Simulation summary

At the HSE06 on r²SCAN geometries level, an O atom (bonded to 2 In and 1 Ga; 3.19 Å from the defect) at an O vacancy holding one H (charge -1; as H on metal; the missing O was bonded to 1 In, 2 Ga and 1 Zn; nearest metals Ga at 1.8 Å, Ga at 2.1 Å, In at 2.3 Å, Zn at 2.4 Å and In at 3.7 Å) in a-InGaZnO₄ (remark: such values missed their lab check; a learned potential made the glass; metals trap two of the electrons, and in HSE06 such forms are almost never as stable as charge +1) shows an electric quadrupole coupling constant C_Q of the O-17 nucleus of 4.71 MHz.